Computed values

Formula  Space group  System  Theory  Result
Sn4SSeTe2  P4/mmm, No. 123  -  DFT-r2SCAN  density 5.951 g/cc; ⟨dNN⟩ 3.046 Å; a-axis length 4.362 Å; c-axis length 12.34 Å; average distance from the Sn site to its 6 nearest neighbors 3.085 Å
ScFeSb  P63mc, No. 186  ferromagnetic (11-20) planes stacked antiferromagnetically  DFT-PBEsol  density 6.935 g/cc; ⟨dNN⟩ 2.620 Å
K2NiCoH6  P-3m1, No. 164  -  DFT-r2SCAN  density 2.709 g/cc; ⟨dNN⟩ 1.858 Å; a-axis length 5.553 Å; c-axis length 4.634 Å; average distance from the Ni site to its 6 nearest neighbors 1.755 Å
LaZnAl  P63mc, No. 186  -  DFT-PBEsol  density 5.574 g/cc; ⟨dNN⟩ 2.825 Å; a-axis length 4.584 Å; c-axis length 7.572 Å; average distance from the Al site to its 3 nearest neighbors 2.688 Å